r²SCAN predicts that Pd<sub>3</sub>Se<sub>2</sub>Tl<sub>2</sub> (space group R-3m) has a calculated density of 9.89 g/cc, an energy relative to competing phases of -18 meV atom⁻¹, an atomisation energy per atom of 3.47 eV/atom and an electronic DOS g(E<sub>F</sub>) of 0.51 per eV per atom.